Calculated properties

| Crystal | Space group | System | Theory | Remark | Result |
|---|---|---|---|---|---|
| monoclinic HfO2 | - | point defect Au_i, spin magnetic moments of 0 and 1 μB in charge states +3 and +2, respectively | r2SCAN + one-dimensional multiphonon theory with HSE06 coupling | one charge is never the lowest (negative U); from an extrapolated curve; other routes probably dominate; such values missed their lab check badly, and real capture can be far faster | electron capture cross section by direct multiphonon emission at room temperature for the defect in charge state +3 1.1e-24 cm² |
| beta-Si3N4 | - | point defect Os_Si, spin magnetic moments of 0 and 1 μB in charge states -2 and -3, respectively | HISS + one-dimensional multiphonon theory with HSE06 coupling | one charge is never the lowest (negative U); the spin is unsure; from an extrapolated curve; the repulsion is overstated; depends on where the coupling is taken; such values missed their lab check badly, and real capture can be far faster | electron capture cross section by direct multiphonon emission at room temperature for the defect in charge state -2 6.5e-23 cm² |
| monoclinic InGaZnO$_{4}$ | #10 | Tc-for-Ga substitution, with its cations ordered, net spin 2 μB at charge +2 and 3 μB at charge +1 | DD-r2SCAN + one-dimensional multiphonon theory with HSE06 coupling | from an extrapolated curve; other routes probably dominate; such values missed their lab check badly, and real capture can be far faster | electron capture cross section by direct multiphonon emission at room temperature for the defect in charge state +2 4.1e-16 cm² |
| wurtzite GaN | P63mc | Mo on Ga's site, net spin 1 μB at charge +2 and 2 μB at charge +1 | HSE06 + one-dimensional multiphonon theory | other routes probably dominate; such values missed their lab check badly, and real capture can be far faster | electron capture cross section by direct multiphonon emission at room temperature for the defect in charge state +2 1.3e-20 cm²; electron capture cross section by direct multiphonon emission at 150 K for the defect in charge state +2 9.7e-21 cm²; electron capture cross section by direct multiphonon emission at 450 K for the defect in charge state +2 3.5e-20 cm²; direct multiphonon electron capture coefficient at room temperature for the defect in charge state +2 3.4e-13 cm³/s; activation energy of the electron capture cross-section near 300 K, charge state +2 0.04 eV |